Calculated properties

Formula	Symmetry	Case	Theory	Remark	Result
Al3Zn9Mo2	No. 164	V_{Mo}^×, 42 atoms per supercell	HISS	-	mean density of states in a window of roughly ±0.4 eV centred on EF 0.225 states/eV per atom
hexagonal InNi3	-	-	BLYP	-	mean density of states in a window of roughly ±0.4 eV centred on EF 1.123 states/eV per atom; highest spin moment of any atom 0.163 μB
HfMn4In	F-43m	Ta substituting for Hf, 1 in 4	r2SCAN+rVV10	-	mean density of states in a window of roughly ±0.4 eV centred on EF 0.620 states/eV per atom; spin polarization near the Fermi level -7.77 %; M_tot per cell 52.48 μB; highest spin moment of any atom 3.650 μB
ZrNi2Si2	I4/mmm	Zn substituting for Ni, 1 in 10	mBEEF	-	mean density of states in a window of roughly ±0.4 eV centred on EF 0.477 states/eV per atom
ordered MoVS2.5Se1.5	No. 1	Sc_{Mo} (next to 3 S and 3 Se), 1/4 substitution	r2SCAN+D3(BJ)	doubtful: the cells may be in different spin or electronic states, so their differences needn't come from the stated change	mean density of states in a window of roughly ±0.4 eV centred on EF 0.420 states/eV per atom
BaPd2Al9	P6/mmm	neutral Al vacancy (2-fold site), 24-atom cell	TM	-	mean density of states in a window of roughly ±0.4 eV centred on EF 0.265 states/eV per atom
Pt5Ag3	Amm2	-	HISS	-	mean density of states in a window of roughly ±0.4 eV centred on EF 0.497 states/eV per atom
IrAl3	P63/mmc	Hf substituting for Ir, 12.5% Hf	BEEF-vdW	-	mean density of states in a window of roughly ±0.4 eV centred on EF 0.200 states/eV per atom